compound & space group & case & functional & remark & result \\
\hline
CuAuAg₄ & C2/m & - & HSE06 & - & theoretical band gap 0.00 eV \\
NiAsTe & P3m1 & - & rVV10 & without LO-TO splitting & top optical phonon 217 cm-1 \\
Ti₃S₂Se₄ & P3m1 & +0.5% biaxial strain in the (0001) plane & HSE06+D3(BJ) & - & density of states within about 0.2 eV of the Fermi level 0.112 states/eV per atom; energy relative to the unstrained cell 0.508 meV/atom; mean in-plane stress, positive in tension 0.867 GPa \\
LiHSe & Cc & +1.6% uniaxial strain along [001], other dimensions held & PBEsol & - & theoretical band gap 2.64 eV \\
L12 Pt3In & Pm-3m & +3.6% uniaxial strain along [001], other dimensions held & r²SCAN & - & density of states within about 0.2 eV of the Fermi level 0.774 states/eV per atom; mean Fermi velocity 3.908 10⁵ m/s; energy relative to the unstrained cell 17.98 meV/atom; uniaxial stress, positive in tension 9.323 GPa \\
ordered CdS₀.₂₅Se₀.₂₅Te₀.₅ & R3m & - & PBEsol & - & energy of formation -0.46 eV/atom \\
Fe₇Al₂ & P3̄m1 & +1.2% biaxial strain in the (0001) plane & MACE-MPA-0 (machine-learned potential) & without LO-TO splitting & top optical phonon 329 cm-1 \\
ZrTiNbPd & Cmm2 & - & PBEsol+DMFT & - & largest lasting moment of a d shell in the paramagnet 0.166 μB; largest instantaneous moment of a d shell 1.776 μB; mass enhancement of the quasiparticles 1.130 \\
VNbMo₆ & P4/mmm & - & r²SCAN & - & resistivity from phonons at 300 K (in the basal plane) 5.771 μΩ cm; resistivity from phonons at 300 K (along c) 5.711 μΩ cm; electron-phonon coupling constant λ 0.291; electrons' mean free path at 300 K 14.73 nm \\
TiAlH₆ & R3̄ & on the lattice of CrAlH6 & r²SCAN & doubtful: the run may have ended in a false, metastable or unconverged electronic or spin state & density of states within about 0.2 eV of the Fermi level 0.385 states/eV per atom \\
GePb₅C₂ & Pmm2 & - & PET-MAD-S 1.6 (machine-learned potential) & - & energy of formation 0.89 eV/atom \\
Hf₃Rh₆Zn₂Ga & Immm & - & PET-OMAD-S (machine-learned potential) & - & lowest optical phonon at the zone centre (negative if imaginary) 81.62 cm⁻¹ \\
SrAu₃Ag₂ & P6/mmm & - & HSE06 & - & density of states within about 0.2 eV of the Fermi level 0.303 states/eV per atom \\
CaPtZnAl2 & I4mm & - & HSEsol+SOC & - & density of states within about 0.2 eV of the Fermi level 0.398 states/eV per atom \\
TaAu & P4/nmm & +1.2% uniaxial strain along [100] & HSE06 & without LO-TO splitting & top optical phonon 183 cm-1 \\
CsK2Al3Bi3H3 & R3 & - & r²SCAN & - & energy of formation -0.36 eV/atom \\
Ti₆PtAu & Pm3̄ & - & LDA & doubtful: it includes the strain energy of another functional's geometry & energy of formation -0.55 eV/atom \\
ordered NaMg₀.₅Hg₀.₅F₃ & R3 & - & r²SCAN & - & volume 13.2 Å³/atom \\
SrSc₂HfO₆ & R3̄ & - & PBEsol & - & volume 14.9 Å³/atom \\
Fr₄ZnSb₂ & R3̄m & - & HISS+SOC & - & lowest optical phonon at the zone centre (negative if imaginary) 18.19 cm⁻¹ \\
MoPt₂Ag & P4/mmm & - & MACE-MPA-0 (machine-learned potential) & - & volume 16.1 Å³/atom \\
Ba₂HFCl₂ & P4̄m2 & - & SevenNet-l3i5+D3(BJ) (machine-learned potential) & - & lowest optical phonon at the zone centre (negative if imaginary) 74.38 cm⁻¹ \\
VGeP & P4/nmm & - & WC & - & density of states within about 0.2 eV of the Fermi level 0.313 states/eV per atom \\
LuSbO₂ & C2/m & - & optPBE-vdW & - & density of states within about 0.4 eV of the Fermi level 0.188 states/eV per atom \\